We ran RPBE on C diffusion along the coincidence-site-lattice interface between Mo(110) and Ta-terminated WC-structured TaN(0001) (15:14 surface unit cells, twist angle 0.4°, in-plane strain in TaN of 1.4% and -0.7%) (remark: the same calculation in r2SCAN missed its lab check; an idealized interface) and found that its activation energy including any defect formation (along [-111]) is 2.77 eV, its activation energy including any defect formation (along [1-12]) is 2.77 eV, its activation energy in the easiest direction minus the bulk's is 1.53 eV and its activation energy in the easiest direction minus the bulk's, plus the segregation energy is -0.47 eV.

We ran rev-vdW-DF2//r²SCAN+rVV10 on the reaction O(surface) + 2 HF(g) → 2 F(surface) + H2O(g) on initially bare (1-102) surface of α-Al2O3 after O → 2 F exchange at 1.6 O sites per nm² (1.22 nm² surface cell) (remark: not checked against measurements; a rebuilt layer, which a real surface needn't reach) and found that its mean reaction energy (from zero up to this coverage) is -2.00 eV and its mean reaction energy (from 0.8 per nm² up to this coverage) is -2.02 eV.

We ran r²SCAN on HSE06 geometries on the point defect Na_Al in aluminum nitride (AlN) (charge +1, spin 3/2, about C3v symmetry, nucleus: Al with 4 N at 1.86 to 1.90 Å, 3.22 Å from the atom with the most spin, mean of 3 alike) and found that its quadrupole coupling eQVzz/h of ²⁷Al is -2.73 MHz and its net spin on the atom (in its Voronoi cell) is -0.002 electrons.

When a Ga atom (bonded to 4 O; 2.55 Å from the defect) at an O vacancy holding one H (charge +1; as H on metal; the missing O was bonded to 3 Ga; nearest metals Ga at 1.7 Å, Ga at 2.7 Å, Ga at 2.8 Å, Ga at 3.1 Å and Ga at 3.4 Å) in amorphous Ga-Zn-O with Ga:Zn = 5:1 is calculated with HSE06 on r²SCAN geometries (remark: such values missed their lab check; a learned potential made the glass; the sign means little, as η is near 1), the quadrupole coupling C_Q of ⁷¹Ga is -20.7 MHz.